1. zincblende aluminum phosphide (space group F-43m, no. 216), Cu dopant on an Al site (Cu_Al): r²SCAN (remark: the spin is unsure) number of unpaired electrons in the -1 charge state 1, number of unpaired electrons in the -2 charge state 0.0
2. m-hafnium oxide, Se dopant on an O site (Se_O), CN = 3 O site, neutral, Se relaxes off the ideal substitutional position: PBEsol (partly with r2SCAN force constants) + T-matrix (remark: not checked against measurements; the host's anharmonic force constants fit less well than usual) first (lowest) phonon-scattering resonance frequency, from phase shifts, whether sharp or broad 3.0 THz
3. monoclinic zirconia, C-Ga pair (C_O–Ga_Zr), charge +2, spin 1/2, on the O site with 3 Zr at a mean 2.09 Å, about C1 symmetry, nucleus: O with 1 C at 1.34 Å and 2 Zr at 2.10 to 2.40 Å, 1.34 Å from the atom with the most spin: HSE06 ¹⁷O A_iso -11.3 MHz, ¹⁷O anisotropic HFCC A_aniso (A∥ = A_iso + 2A_aniso) -19.1 MHz, e²qQ/h for ¹⁷O -7.38 MHz, η 0.64, ∫(ρ↑ − ρ↓) dV over the atom's Voronoi cell 0.108 electrons, local s-channel spin population (PAW-sphere projection) 0.002 electrons
4. shorted ZrO2 FeCAP (Pca21 phase, (001) orientation) with RuAl(110) on both sides, 8-cation-layer monodomain film, abrupt interfaces, CsCl-type RuAl electrodes strained to match, cubic fluorite as the polarization reference: LDA on r2SCAN+rVV10 geometries (remark: not checked against measurements) out-of-plane electric field E_film (negative if opposed to the polarization P) 2.2 MV/cm
5. ruthenium (0001) bearing a complete H adlayer in the fcc positions, C atom (bonded to 2 H, N and C; one of 2 alike) of intact adsorbed SiH3(NEt2), adsorption density 0.99 nm⁻²: RPBE ΔSCF on r2SCAN+rVV10 geometries (remark: not checked against measurements) core-level C 1s binding-energy shift (relative to C bonded to 2 H, N and C in gaseous SiH3(NEt2), after adding the adsorbate-free surface's work function) -0.92 eV
6. α-cristobalite SiO2(101) with 4.9 single silanols per nm², O atom (in C7H17HfN2O2; bonded to C and Hf; one of 2 alike) of the adsorbed product of the step O-Hf(NEtMe)3* + HCOOH → O-Hf(NEtMe)2(O2CH)* + HNEtMe (earlier: Hf(NEtMe)4 binds at O-H and loses NEtMe as HNEtMe), coverage 0.61 per nm²: r2SCAN on r2SCAN+rVV10 geometries (remark: the product may have lower forms) Bader charge on O in the ground state -1.24 e
7. β-gallium oxide, interstitial C atom (C_i): r²SCAN (remark: the spin is unsure; a lower state may be missing) number of unpaired electrons in the +4 charge state 0.0, number of unpaired electrons in the +2 charge state 0.0, number of unpaired electrons in the 0 charge state 0.0, number of unpaired electrons in the -1 charge state 1, number of unpaired electrons in the -2 charge state 0.0, C local moment for q = -1 (PAW sphere) 0.24 μB
8. InGaZnO4 quenched into the amorphous state at 270 K ps⁻¹, O atom (neighbours Zn at 1.97 Å (which has 4 O), In at 2.07 Å (5 O), Zn at 2.07 Å (4 O), In at 2.20 Å (5 O)), pristine structure from quench run 5, 1 eV line broadening, absolute energy scale set by the measured peak of ZnO: LAK with a full core hole on r2SCAN geometries (remark: not checked against measurements; a learned potential made the glass) X-ray absorption cross-section σ at O K-edge peak 1 of 3 0.94 Mb, O K-edge XANES peak height (absolute cross section, 2nd of 3 peaks) 1.18 Mb, photoabsorption cross-section σ at the 3rd of 3 O K-edge peaks 0.38 Mb
9. interstitial H in a non-crystalline In-Ga-Sn mixed oxide (In:Ga:Sn = 4:1:1 by moles of metal), average over sites: HSE06 + transition-state theory with r2SCAN prefactors (remark: a learned potential made the glass; not checked against measurements) log10 of the proton hop rate (s⁻¹) to another O, lowest-barrier hop, charge state +1, 100 °C 3.2, log10 of the proton hop rate (s⁻¹) to another O, lowest-barrier hop, charge state +1, 250 °C 6.1, log10 of the proton hop rate (s⁻¹) to another O, lowest-barrier hop, charge state +1, 400 °C 7.7
10. alpha-tellurium dioxide, Gd dopant on a Te site (Gd_Te): r²SCAN Q_Bader(Gd), q = +2 2.28 e, Q_Bader(Gd), q = +1 2.30 e, Q_Bader(Gd), q = -1 2.27 e
11. BN (boron nitride), primary knock-on boron atom, h-BN structure, bonded to 3 N, 192-atom cell, 0 K, r2SCAN+rVV10 lattice parameters, PKA direction [-1 0.31 0.69 0.57] in four-index notation, 47° off-bond, 0.8 Å impact parameter on the N atom 4.0 Å ahead, individual trajectory, recoil energy 42.8 eV: r2SCAN molecular dynamics potential energy increase ΔU with respect to the ideal lattice after 2.04 fs 4.98 eV, potential energy increase ΔU with respect to the ideal lattice after 3.29 fs 8.68 eV, potential energy increase ΔU with respect to the ideal lattice after 4.62 fs 10.08 eV, potential energy increase ΔU with respect to the ideal lattice after 6.97 fs 13.32 eV, potential energy increase ΔU with respect to the ideal lattice after 10.51 fs 18.47 eV, potential energy increase ΔU with respect to the ideal lattice after 15.06 fs 30.78 eV
12. adsorbed Rh(PF3) on RhAl(110) (mixed Al/Rh termination, Al precoverage 11.9 nm⁻²), lateral cell area: 1.01 nm²: rev-vdW-DF2 (remark: this method missed its lab check on clean surfaces) formation energy taking Rh(s), HF(g), PH3(g) and H2(g) as the reference states -4.33 eV, change in adsorbate binding energy from the clean surface (positive = weakened, negative = strengthened) -2.18 eV
13. amorphous indium-zinc oxide (1:2 In:Zn), O atom (of a hydroxyl; neighbours In at 2.15 Å (which has 6 O), In at 2.16 Å (5 O); H at 1.005 Å; 1.01 Å from the defect) at interstitial H (charge +1; as a hydroxyl; nearest metals Zn at 2.2 Å, In at 2.5 Å, In at 2.7 Å, Zn at 2.8 Å and Zn at 2.9 Å), spectral broadening 1 eV, measured ZnO peak used as the energy calibration standard: LAK with a full core hole on r2SCAN geometries (remark: such values missed their lab check; a learned potential made the glass) rising-edge energy at 0.25 Mb in the O K-edge absorption spectrum 532.93 eV, O K-edge XAS intensity-weighted average energy (IWAE, 528–548 eV) 539.44 eV, O K-edge XAS peak position (1st of 2 peaks) 536.0 eV, photon energy of O K-edge absorption peak 2 of 2 539.2 eV
14. W(110), with half a layer of O in threefold hollows (2×1), surface W atom (bonded to 2 O and 10 W, and to Cl of the adsorbate; 1.1 Å below the adsorbate-free surface's top heavy atom) beside reacted HfCl4 (split into Cl3Hf (on O and W) and Cl (on W)), coverage 0.88 per nm²: r2SCAN on r2SCAN+rVV10 geometries (remark: other products may be lower) Bader charge on W in the ground state 0.70 e, final-state Bader charge of W, including the core-hole charge 0.17 e
15. AlN(0001) with 0.75 F per top-layer Al atom, F atom (bonded to H, and to Al of the surface) of intact adsorbed HF, adsorption density 1.00 nm⁻²: PBEsol ΔSCF on r2SCAN+rVV10 geometries (remark: its lab check passed, but had no case like this; the slab has an unscreened polarization field; partly dissociated, with a bond stretched by over 18%; the slab's own field lowers the top's lines by roughly 0.55 eV against the substrate's; a bond of the surface opens) F 1s core ionization energy (relative to the vacuum level of the surface with no adsorbate, calibrated using one experimental peak) 692.90 eV
16. In-substituted CdTe (F-43m, 6.25% In occupancy on the Cd site, 9.0×10²⁰ cm⁻³), ordered neutral dopants, r2SCAN+rVV10 lattice parameters of the pristine host, spin-orbit coupling neglected: HSE06 on r2SCAN geometries (remark: not checked against measurements; its carriers are neither clearly free nor bound) mean energy of the majority-spin In s level in the conduction band (above the valence band edge) 1.73 eV, bottom of the majority-spin In s level in the conduction band (above the valence band edge) 1.61 eV, top of the majority-spin In s level in the conduction band (above the valence band edge) 1.78 eV, filling of the majority-spin In s level in the conduction band 100 %, share on In of the majority-spin In s level in the conduction band 32 %
17. amorphous In-Ga oxide (In:Ga = 3:1), In atom (bonded to 6 O; 3.96 Å from the defect) at interstitial H (charge +1; as a hydroxyl; nearest metals In at 2.5 Å, In at 2.7 Å, In at 2.9 Å, In at 3.0 Å and In at 3.1 Å): LAK on r2SCAN geometries (remark: such values missed their lab check, which had only other elements; a learned potential made the glass) ¹¹⁵In quadrupole coupling C_Q (eQV_zz/h) -139 MHz
18. clean (2×2)-reconstructed InN(0001) with indium adatoms, reaction H2(g) → H* + H* (dissociative adsorption; H goes to the In adatom and H to the In rest atom) at an adatom and the nearest rest atom (bare In and bare In), lateral cell area of 1.30 nm²: HSE06-D3(BJ)//r2SCAN+rVV10 (remark: r2SCAN+rVV10 missed its lab check on barriers; its electronic state is in doubt; the path was followed in a higher electronic state) activation energy of the reverse reaction 1.25 eV
19. AlAs (space group F-43m), in shear on (111) along [-1-12], other stresses relaxed: r²SCAN bond distance r_Al–As (bond with the largest elongation, shear strain 17.5%) 2.493 Å, bond distance r_Al–As (bond with the largest elongation, shear strain 21%) 2.512 Å, bond distance r_Al–As (bond with the largest elongation, shear strain 24.5%) 2.536 Å, bond distance r_Al–As (bond with the largest elongation, shear strain 28%) 2.568 Å
20. clean diamond(001)-2×1, neutral Sn atom on C's site, lateral cell area of 1.01 nm²: r2SCAN+rVV10 (remark: this method missed its lab check; includes a rearrangement of the surface; its electronic state is in doubt) E_seg(9→3), site below a dimer row, negative = favourable -3.05 eV, energy change on moving the atom from the ninth to the sixth layer -0.20 eV
21. polar Pca2₁ HfO2 with cation-site fractions of 6.25% Y and 6.25% Ta, ε_xx = ε_yy = -2% referred to the polar phase's (001) plane, this phase's own lowest-energy orientation, one SQS realization, Hf28Y2Ta2O64: r²SCAN (remark: not checked against measurements) shortest pseudocubic lattice parameter 4.941 Å, intermediate pseudocubic lattice constant 5.150 Å, length of the longest pseudocubic cell edge 5.273 Å
22. MoOCl/Mo3Si(110) (Si-terminated, Si precoverage 14.8 nm⁻²), lateral cell area: 1.35 nm²: r2SCAN+rVV10//rev-vdW-DF2 (remark: the same calculation in rev-vdW-DF2 missed its lab check on clean surfaces; an adsorbed state may be short-lived; the layer has a lower arrangement that the search missed) energy of adsorption (negative = exothermic) -5.21 eV, change in adsorbate binding energy from the clean surface (positive = weakened, negative = strengthened) -0.11 eV
23. wurtzite AlN co-doped with Zn (16.7% of cation sites) and Zr (16.7% of cation sites), (0001) film, in-plane biaxial strain +2%, a single quasi-random Al32Zn8Zr8N48 configuration, best (lowest) unconstrained path found for reversing P in 48 f.u.: PBEsol (remark: not checked against measurements) ferroelectric switching barrier 59.7 meV per formula unit
24. α-arsenic telluride (space group C2/m, no. 12), interstitial Ar atom (Ar_i): HSE06 (remark: this charge state isn't settled) shortest Ar–Te bond length, q = +2 3.13 Å, shortest Ar–Te bond length, q = 0 3.09 Å